Computed values

Compound & Space group & Case & Method & Remark & Result & experimental value \\
\hline
AuAg₇Ca₂P₄ & Pm & ε_biax = +1.2% in the (001) plane & hybrid DFT (HSE06) & - & electronic density of states near the Fermi level (within about 0.4 eV) 0.101 states/eV per atom & - \\
PdGeS₂Te & C2/m & - & rev-vdW-DF2 & - & atomic volume 24 Å³/atom & - \\
HgCd₃S₂Te₂ & Pmm2 & - & PET-MAD-S 1.6 (machine-learned potential) & - & lowest zone-center optical phonon frequency (negative if imaginary) 19.97 cm⁻¹ & - \\
HoIn2O4Cl & P4/mmm & - & SevenNet-0 (machine-learned potential) & - & atomic volume 16 Å³/atom & - \\
ZrIr2Au & P4/mmm & - & vdW-DF-cx & - & enthalpy of formation -0.6 eV per atom & - \\
Ni₈Co₄Fe & C2/m & 6 GPa & DFT (PBEsol) & - & electronic density of states near the Fermi level (within about 0.4 eV) 1.121 states/eV per atom; spin polarisation of the electronic states near the Fermi level -59.90 %; maximum atom-resolved spin moment 2.602 μB & - \\
Cu2HgSiSeS2Te & Cm & +1% uniaxial strain along [001] & DFT (PBEsol) & - & computed Eg (direct) 0.338 eV & - \\
NiAuO₂ & C2/c & at the lattice parameters of AgNiO₂ & DFT (PBEsol) & - & electronic density of states near the Fermi level (within about 0.2 eV) 0.434 states/eV per atom; spin polarisation of the electronic states near the Fermi level 0.87 %; maximum atom-resolved spin moment 0.574 μB & - \\
Cr₂CaO₅ & P2₁/m & - & HSEsol & not the ground state & total magnetic moment per atom 0.0 Bohr magnetons per atom & - \\
Ti₃Ca₄O₁₀ & I4/mmm & - & MACE-MPA-0 (machine-learned potential) & - & enthalpy of formation -3.2 eV per atom & Ti3Ca4O10 (Pbca): formation enthalpy = -5671.7 kJ/mol (298 K) \\
TiHfO₄ & P4̄2₁m & ε_biax = +0.5% in the (001) plane & DFT (r2SCAN) & - & direction-averaged hole mass mh (harmonic mean) 2.327 m_e & - \\
K₂TeCl₄Br₂ & I4/mmm & - & hybrid DFT (HSE06) & - & atomic volume 32 Å³/atom & - \\